Calculated properties

| compound | space group | case | method | remark | result |
|---|---|---|---|---|---|
| HfTiNb2Ge8 | C222 | - | PET-OMat-S (machine-learned potential) | - | Hill shear modulus 82.78 GPa; E_Hill 203.8 GPa; frequency of the highest optical mode at Γ in the computed cell 283.1 cm^-1; mixing energy relative to TiNbGe4 and HfNbGe4 in the F222 structure -0.179 meV/atom; Voigt-Reuss-Hill Poisson ratio ν_VRH 0.231; longitudinal wave velocity of the polycrystalline aggregate 5.375 km s⁻¹ |
| Al4As3P | P-43m | - | GGA-PBEsol | doubtful | average high-frequency dielectric constant 9.226; isotropically averaged refractive index n(λ → ∞) 3.038 |
| InAuSb2 | P3m1 | (11-20) surface, 8.6 Å film | GGA-PBEsol | - | E_vac − EF 4.4 eV |
| InAl3N4 | P3m1 | (11-20) surface, 4.8 Å film | GGA-PBEsol | - | calculated min. direct gap 1.142 eV |
| P2TaNbO8 | Immm | - | GGA-PBE | - | V/N 10 Å³/atom |
| hexagonal tungsten bronze-type AlF3 | - | Pb(Al) (site 1 of 2), 1 in 6 | GGA-PBEsol | - | lattice parameter a 7.120 Å; length of lattice vector b 12.25 Å; length of lattice vector c 7.320 Å; average of the 6 shortest interatomic distances from the doping site 2.217 Å; ΔV_atom/V_atom 5.840 % |
| AlGaN2 | - | atomically thin sheet | vdW-DF-cx | doubtful: the cell and its end members may not have kept one structure | mixing enthalpy ΔH_mix with respect to AlN and GaN in the same 2D structure -0.019 meV/atom |
| TaMoS4 | - | sheet | WC | - | density of states within about 0.4 eV of the Fermi energy 0.430 states/eV per atom |